{"formula": "orthorhombic GdAu3Pb6", "sg": "Cmcm", "xc": "PBE+U", "theoretical band gap on the k-point mesh, which may exceed the true gap (0 if below 0.1 eV) [eV]": 0.00}
{"formula": "triclinic Ba3Sr2V5O14", "sg": "P1", "xc": "r2SCAN", "theoretical band gap on the k-point mesh, which may exceed the true gap (0 if below 0.1 eV) [eV]": 0.31}
{"formula": "orthorhombic Ti3RuFe2Ge3", "sg": "Ima2", "xc": "PBE", "theoretical band gap on the k-point mesh, which may exceed the true gap (0 if below 0.1 eV) [eV]": 0.00}
{"formula": "orthorhombic PtFeGe2O6", "sg": "Cmmm", "xc": "PBE+U", "theoretical band gap on the k-point mesh, which may exceed the true gap (0 if below 0.1 eV) [eV]": 0.00}
{"formula": "monoclinic Rb2Mn3O4", "sg": "C2/c", "xc": "PBE+U", "theoretical band gap on the k-point mesh, which may exceed the true gap (0 if below 0.1 eV) [eV]": 1.16}
{"formula": "Li4TiV3O8", "sg": "P-1", "xc": "PBE+U", "theoretical band gap on the k-point mesh, which may exceed the true gap (0 if below 0.1 eV) [eV]": 0.31}
{"formula": "tetragonal Tl2VSiO5", "sg": "P4/nmm", "xc": "PBE+U", "theoretical band gap on the k-point mesh, which may exceed the true gap (0 if below 0.1 eV) [eV]": 0.00}
{"formula": "monoclinic Rb4NiMn2O6", "sg": "C2/m", "xc": "PBE+U", "theoretical band gap on the k-point mesh, which may exceed the true gap (0 if below 0.1 eV) [eV]": 1.81}
{"formula": "Eu3Pt2Al7", "sg": "R-3m", "xc": "PBE+U", "theoretical band gap on the k-point mesh, which may exceed the true gap (0 if below 0.1 eV) [eV]": 0.00}
{"formula": "hexagonal SrHoNi4C7", "sg": "P6_3mc", "xc": "PBE", "remark": "4f levels left out", "theoretical band gap on the k-point mesh, which may exceed the true gap (0 if below 0.1 eV) [eV]": 0.00}
{"formula": "rhombohedral Na4BiCo3O8", "sg": "R-3m", "xc": "r2SCAN", "theoretical band gap on the k-point mesh, which may exceed the true gap (0 if below 0.1 eV) [eV]": 0.12}
{"formula": "V3FeCP2", "sg": "P-62m", "xc": "PBE", "theoretical band gap on the k-point mesh, which may exceed the true gap (0 if below 0.1 eV) [eV]": 0.00}